DFT results

Formula	System	Theory	Remark	Result
amorphous InGaZnO4 quenched at 3 K/ps	O atom (neighbours Zn at 1.91 Å (which has 4 O), Zn at 1.97 Å (4 O), In at 2.02 Å (6 O)), defect-free cell from quench 2, reconstructed into a lower-energy geometry, 1 eV spectral smearing, energy scale anchored to the experimental peak of ZnO	r2SCAN with a full core hole	not checked against measurements; a learned potential made the glass	peak cross-section of the O K-edge absorption (1st of 5 peaks) 0.94 Mb; peak cross-section of the O K-edge absorption (2nd of 5 peaks) 0.73 Mb; peak cross-section of the O K-edge absorption (3rd of 5 peaks) 0.72 Mb; peak cross-section of the O K-edge absorption (4th of 5 peaks) 0.44 Mb; peak cross-section of the O K-edge absorption (5th of 5 peaks) 0.39 Mb
glassy Ga2O3	O atom (neighbours Ga at 1.85 Å (which has 4 O), Ga at 1.88 Å (4 O), Ga at 1.92 Å (5 O)), defect-free, melt-quenched sample 8, broadened by 1 eV, energy scale aligned to the experimental peak of ZnO	LAK with a full core hole on r2SCAN geometries	not checked against measurements; a learned potential made the glass	peak cross-section of the O K-edge absorption (1st of 4 peaks) 1.09 Mb; peak cross-section of the O K-edge absorption (2nd of 4 peaks) 1.11 Mb; peak cross-section of the O K-edge absorption (3rd of 4 peaks) 1.03 Mb; peak cross-section of the O K-edge absorption (4th of 4 peaks) 0.32 Mb
amorphous In2O3	O atom (of a hydroxyl; neighbours In at 2.19 Å (which has 6 O), In at 2.32 Å (6 O), In at 2.43 Å (7 O); H at 0.976 Å; 0.98 Å from the defect) at interstitial H (charge +1; as a hydroxyl; nearest metals In at 2.4 Å, In at 2.7 Å, In at 2.7 Å, In at 2.8 Å and In at 2.8 Å), 1 eV broadening, energy scale calibrated to ZnO's measured peak	r2SCAN with half a core hole	not checked against measurements; a learned potential made the glass	peak cross-section of the O K-edge absorption (1st of 4 peaks) 0.86 Mb; peak cross-section of the O K-edge absorption (2nd of 4 peaks) 0.89 Mb; peak cross-section of the O K-edge absorption (3rd of 4 peaks) 0.97 Mb; peak cross-section of the O K-edge absorption (4th of 4 peaks) 0.47 Mb
amorphous In-Ga-Zn oxide (In:Ga:Zn = 2:1:3)	O atom (neighbours Zn at 1.91 Å (which has 4 O), Zn at 1.92 Å (4 O), Zn at 1.98 Å (4 O), Zn at 2.07 Å (4 O)), defect-free, quenched sample 4, 1 eV broadening, energy scale calibrated to ZnO's measured peak	LAK with a full core hole on r2SCAN geometries	not checked against measurements; a learned potential made the glass	peak cross-section of the O K-edge absorption (1st of 2 peaks) 1.04 Mb; peak cross-section of the O K-edge absorption (2nd of 2 peaks) 0.81 Mb
amorphous mixed oxide of indium, gallium and zinc in the atomic proportions 1:4:1	O atom (neighbours Ga at 1.93 Å (which has 4 O), Zn at 1.97 Å (4 O), In at 2.24 Å (5 O), In at 2.25 Å (4 O); 2.79 Å from the defect) at an O vacancy (charge 0; the missing O was bonded to 1 In and 2 Ga; nearest metals In at 1.1 Å, Ga at 1.5 Å, Ga at 3.2 Å, Ga at 3.3 Å and Ga at 3.4 Å), 1 eV broadening applied, energy calibrant: measured ZnO peak	r2SCAN with half a core hole	not checked against measurements; a learned potential made the glass; includes a lasting rearrangement of the glass	peak cross-section of the O K-edge absorption (1st of 3 peaks) 1.03 Mb; peak cross-section of the O K-edge absorption (2nd of 3 peaks) 1.33 Mb; peak cross-section of the O K-edge absorption (3rd of 3 peaks) 0.67 Mb
amorphous In-Zn oxide (In:Zn = 1:5)	O atom (neighbours Zn at 1.90 Å (which has 3 O), Zn at 1.94 Å (4 O), Zn at 1.98 Å (4 O), Zn at 2.03 Å (4 O); 3.02 Å from the defect) at an O vacancy (charge 0; the missing O was bonded to 1 In and 3 Zn; nearest metals In at 2.1 Å, Zn at 2.2 Å, Zn at 2.5 Å, Zn at 2.7 Å and Zn at 3.1 Å), 1 eV broadening, energy scale calibrated to ZnO's measured peak	LAK with a full core hole on r2SCAN geometries	not checked against measurements; a learned potential made the glass; it may ionize in a larger cell	peak cross-section of the O K-edge absorption (1st of 2 peaks) 0.64 Mb; peak cross-section of the O K-edge absorption (2nd of 2 peaks) 1.04 Mb
amorphous In-Ga oxide (In:Ga = 2:1)	O atom (neighbours Ga at 1.80 Å (which has 4 O), In at 2.05 Å (6 O), In at 2.11 Å (6 O)), defect-free, quenched sample 1, rearranged to a lower form, 1 eV broadening, energy scale calibrated to ZnO's measured peak	r2SCAN with a full core hole	not checked against measurements; a learned potential made the glass	peak cross-section of the O K-edge absorption (1st of 2 peaks) 1.02 Mb; peak cross-section of the O K-edge absorption (2nd of 2 peaks) 0.94 Mb
amorphous ternary oxide containing indium and gallium in a mole ratio of 1 to 5	O atom (of a hydroxyl; neighbours Ga at 2.10 Å (which has 6 O), In at 2.13 Å (6 O), In at 2.33 Å (5 O); H at 0.980 Å; 0.98 Å from the defect) at interstitial H (charge +1; as a hydroxyl; nearest metals Ga at 2.3 Å, In at 2.4 Å, Ga at 2.5 Å, In at 2.7 Å and Ga at 2.8 Å), 1 eV broadening applied, energy calibrant: measured ZnO peak	LAK with a full core hole on r2SCAN geometries	not checked against measurements; a learned potential made the glass	peak cross-section of the O K-edge absorption (1st of 3 peaks) 0.60 Mb; peak cross-section of the O K-edge absorption (2nd of 3 peaks) 1.43 Mb; peak cross-section of the O K-edge absorption (3rd of 3 peaks) 1.02 Mb
amorphous In-Ga-Zn oxide (In:Ga:Zn = 4:1:1)	O atom (neighbours In at 2.13 Å (which has 6 O), In at 2.27 Å (6 O), In at 2.28 Å (6 O), In at 2.35 Å (6 O)), defect-free, quenched sample 5, 1 eV broadening, energy scale calibrated to ZnO's measured peak	r2SCAN with a full core hole	not checked against measurements; a learned potential made the glass	peak cross-section of the O K-edge absorption (1st of 2 peaks) 1.22 Mb; peak cross-section of the O K-edge absorption (2nd of 2 peaks) 0.65 Mb
amorphous ternary oxide containing indium and gallium in a mole ratio of 3 to 1	O atom (neighbours In at 2.05 Å (which has 5 O), In at 2.06 Å (5 O), In at 2.10 Å (6 O)), defect-free, melt-quenched sample 7, broadened by 1 eV, energy scale aligned to the experimental peak of ZnO	r2SCAN with half a core hole	not checked against measurements; a learned potential made the glass	peak cross-section of the O K-edge absorption (1st of 3 peaks) 1.05 Mb; peak cross-section of the O K-edge absorption (2nd of 3 peaks) 0.93 Mb; peak cross-section of the O K-edge absorption (3rd of 3 peaks) 0.45 Mb
amorphous ternary oxide containing indium and gallium in a mole ratio of 1 to 2	O atom (neighbours Ga at 1.84 Å (which has 4 O), Ga at 1.87 Å (4 O), Ga at 1.88 Å (4 O)), defect-free, melt-quenched sample 1, broadened by 1 eV, energy scale aligned to the experimental peak of ZnO	LAK with a full core hole on r2SCAN geometries	not checked against measurements; a learned potential made the glass	peak cross-section of the O K-edge absorption (1st of 3 peaks) 0.95 Mb; peak cross-section of the O K-edge absorption (2nd of 3 peaks) 1.29 Mb; peak cross-section of the O K-edge absorption (3rd of 3 peaks) 0.41 Mb
amorphous mixed oxide of indium, gallium and zinc in the atomic proportions 3:1:2	O atom (neighbours Ga at 1.92 Å (which has 5 O), Zn at 2.07 Å (4 O), In at 2.14 Å (5 O), Zn at 2.22 Å (5 O)), defect-free, melt-quenched sample 6, broadened by 1 eV, energy scale aligned to the experimental peak of ZnO	r2SCAN with a full core hole	not checked against measurements; a learned potential made the glass	peak cross-section of the O K-edge absorption (1st of 3 peaks) 1.35 Mb; peak cross-section of the O K-edge absorption (2nd of 3 peaks) 0.62 Mb; peak cross-section of the O K-edge absorption (3rd of 3 peaks) 0.35 Mb
amorphous ternary oxide containing gallium and zinc in a mole ratio of 5 to 1	O atom (neighbours Ga at 1.77 Å (which has 4 O), Zn at 1.86 Å (4 O), Ga at 1.88 Å (4 O)), defect-free, melt-quenched sample 2, broadened by 1 eV, energy scale aligned to the experimental peak of ZnO	r2SCAN with a full core hole	not checked against measurements; a learned potential made the glass	peak cross-section of the O K-edge absorption (1st of 4 peaks) 1.27 Mb; peak cross-section of the O K-edge absorption (2nd of 4 peaks) 1.06 Mb; peak cross-section of the O K-edge absorption (3rd of 4 peaks) 0.40 Mb; peak cross-section of the O K-edge absorption (4th of 4 peaks) 0.45 Mb
amorphous mixed oxide of indium, gallium and zinc in the atomic proportions 3:1:1	O atom (of a hydroxyl; neighbours Ga at 1.88 Å (which has 4 O), Zn at 2.15 Å (5 O), In at 2.32 Å (6 O); H at 1.023 Å; 1.02 Å from the defect) at interstitial H (charge +1; as a hydroxyl; nearest metals In at 2.5 Å, Ga at 2.6 Å, Zn at 2.6 Å, In at 2.6 Å and In at 2.7 Å), 1 eV broadening applied, energy calibrant: measured ZnO peak	LAK with a full core hole on r2SCAN geometries	not checked against measurements; a learned potential made the glass	peak cross-section of the O K-edge absorption (1st of 2 peaks) 1.00 Mb; peak cross-section of the O K-edge absorption (2nd of 2 peaks) 1.24 Mb
amorphous mixed oxide of indium, gallium and zinc in the atomic proportions 2:2:1	O atom (neighbours Zn at 2.05 Å (which has 4 O), In at 2.14 Å (6 O), In at 2.15 Å (5 O), In at 2.18 Å (6 O)), defect-free, melt-quenched sample 8, broadened by 1 eV, energy scale aligned to the experimental peak of ZnO	r2SCAN with half a core hole	not checked against measurements; a learned potential made the glass	peak cross-section of the O K-edge absorption (1st of 2 peaks) 0.98 Mb; peak cross-section of the O K-edge absorption (2nd of 2 peaks) 1.28 Mb
amorphous Ga-Zn oxide (Ga:Zn = 1:5)	O atom (neighbours Zn at 1.95 Å (which has 4 O), Zn at 1.96 Å (4 O), Zn at 2.01 Å (4 O), Zn at 2.07 Å (4 O)), defect-free, quenched sample 6, 1 eV broadening, energy scale calibrated to ZnO's measured peak	LAK with a full core hole on r2SCAN geometries	not checked against measurements; a learned potential made the glass	peak cross-section of the O K-edge absorption (1st of 4 peaks) 0.97 Mb; peak cross-section of the O K-edge absorption (2nd of 4 peaks) 0.80 Mb; peak cross-section of the O K-edge absorption (3rd of 4 peaks) 0.59 Mb; peak cross-section of the O K-edge absorption (4th of 4 peaks) 0.38 Mb